{"formula": "Pb5S7Sn2", "sg": "#2", "case": "V_Pb× (site 3 of 3), 28-atom host supercell, chemical potentials taken from the elemental phases", "xc": "HSE06", "remark": "doubtful: it includes the strain energy of another functional's geometry", "defect formation energy [eV]": 1.44}
{"formula": "AlAs3Ga6P4", "sg": "#44", "case": "As_Ga× (site 2 of 6), 28-atom host supercell, chemical potentials taken from the elemental phases", "xc": "AM05", "remark": "doubtful: it includes the strain energy of another functional's geometry", "defect formation energy [eV]": 2.30}
{"formula": "B2BaIr2", "sg": "#139", "case": "V_B×, 25-atom host supercell, chemical potentials taken from the elemental phases", "xc": "TM", "remark": "doubtful: it includes the strain energy of another functional's geometry", "defect formation energy [eV]": 2.17}
{"formula": "Ti5Ru6Sb", "sg": "Immm", "case": "neutral Ru vacancy (next to 6 Ru, 2 Sb and 6 Ti), 24-atom cell, from the pure elements", "xc": "r2SCAN", "defect formation energy [eV]": 1.42}
{"formula": "As5Ga2In4P", "sg": "#5", "case": "V_In× (next to 4 As), 36-atom host supercell, chemical potentials taken from the elemental phases", "xc": "LDA", "remark": "doubtful: it includes the strain energy of another functional's geometry", "defect formation energy [eV]": 3.38}
{"formula": "ordered GaSe0.375S0.625", "sg": "#1", "case": "V_Se× (site 1 of 3), 32-atom host supercell, chemical potentials taken from the elemental phases", "xc": "PBEsol+D3(BJ)", "remark": "doubtful: it includes the strain energy of another functional's geometry", "defect formation energy [eV]": 2.70}
{"formula": "W2S3Se", "sg": "Imm2", "case": "neutral O interstitial, 24-atom cell, from the pure elements", "xc": "r2SCAN+D3(BJ)", "defect formation energy [eV]": -0.08}
{"formula": "MgS4Se2Zn5", "sg": "#156", "case": "V_Zn× (site 5 of 5), 36-atom host supercell, chemical potentials taken from the elemental phases", "xc": "PBEsol", "remark": "doubtful", "defect formation energy [eV]": 4.15}
{"formula": "Nb12Pd3In", "sg": "Pmmm", "case": "neutral Pd vacancy (site 2 of 2), 32-atom cell, from the pure elements", "xc": "PET-OMat-S (machine-learned potential)", "defect formation energy [eV]": 3.58}
{"formula": "In2GeSiO7", "sg": "Cm", "case": "neutral Si-on-Ge antisite, 44-atom cell, from the pure elements", "xc": "HSE06", "defect formation energy [eV]": -3.61}
{"formula": "Ba2O6ReSr", "sg": "#12", "case": "Cu_i×, 30-atom host supercell, chemical potentials taken from the elemental phases", "xc": "HSE06", "remark": "doubtful: it includes the strain energy of another functional's geometry", "defect formation energy [eV]": 1.34}
{"formula": "NbP6Ta4W", "sg": "#44", "case": "Nb_Ta× (site 2 of 4), 36-atom host supercell, chemical potentials taken from the elemental phases", "xc": "r2SCAN", "defect formation energy [eV]": -0.18}